With r2SCAN + SOC, we obtain for Ba3Fe2RhO9 [P63mc] a magnetic anisotropy constant of 0.56 MJ/m³ and a magnetic anisotropy energy of 0.23 meV per magnetic atom. With r2SCAN with HSE06 band edges, we obtain for Al on Ge's site in Mg6GeO8 [Fm-3m] (in the growth that favours it most) (remark: further charges may be stable) a formation energy with Fermi level at valence band top (charge 0) of 1.55 eV and a formation energy with Fermi level at valence band top (charge -1) of 3.37 eV. Calculations on MgRuTaO$_6$ [P4$_2$nm, no. 102] with r2SCAN + SOC yield an orbital moments (spins along c, Ru) of -0.014 μB and an orbital moments (spins along a, Ru) of -0.022 μB. Calculations on YTeSe [Immm, no. 71] with r2SCAN+rVV10 yield a daylight through a 10 nm film of 63 %. With r2SCAN+rVV10 with HSE06 band edges, we obtain for La$_2$Si$_2$O$_7$(001) (P2$_1$/c) contacted by Mo$_2$C(010) (Pbcn) (remark: this method failed a lab check: a barrier's change between two metals on one substrate) an electron barrier of 2.74 eV and a hole barrier of 4.21 eV. With DFT-r2SCAN, we obtain for IrPd$_2$Ga$_8$ [C2/m, no. 12] a field gradient Vzz (Ir) of 3.98 ×10²¹ V/m², a field gradient's asymmetry (Ir) of 0.65, a quadrupole coupling size (Ir) of 78.5 MHz, a highest NQR line (Ir) of 42.0 MHz and a field gradient's asymmetry (Pd) of 0.09. Calculations on the Mössbauer hyperfine parameters of 197Au in HoAuSn [P6$_3$mc, no. 186] with DFT-r2SCAN yield a quadrupole splitting (Au) of 0.33 mm/s, a field gradient Vzz (Au) of 3.08 ×10²¹ V/m² and a field gradient's asymmetry (Au) of 0.00. Calculations on substitutional O on the Se site ($\mathrm{O_{Se}}$) in AgBiP$_2$Se$_6$ [R$\bar{3}$, no. 148] (site 18f at 0.0 0.37 0.63) with DD-RSH-CAM yield a transition level above valence band (0/-2) of 2.06 eV and a transition level below conduction band (0/-2) of 0.12 eV. With DFT-HSE06, we obtain for substitutional O on the As site ($\mathrm{O_{As}}$) in HgGa$_4$As$_4$Se [R3m, no. 160] (site 3a at 0 0 0.05) a transition level above valence band (+1/-1) of 0.77 eV and a transition level below conduction band (+1/-1) of 0.21 eV. With HSE06 + SOC, we obtain for ZrGeTe [P4/nmm] a undoped Seebeck coefficient with scattering by density of states (300 K) of 9 μV/K and a undoped Seebeck coefficient with scattering by density of states (600 K) of 14 μV/K. Calculations on Ge on Al's site in SrAl2GeO6 [C2/c] (in the growth that favours it most) with r2SCAN with HSE06 band edges (remark: further charges may be stable) yield a formation energy with Fermi level in mid gap of -0.33 eV. In the lab, LiI (Fm-3m) shows a zone-centre TO phonon of 144 cm⁻¹ (NaCl structure). Calculations on rock-salt lithium iodide with vdW-DF3-opt2 yield a TO phonon at Γ of 151 cm⁻¹.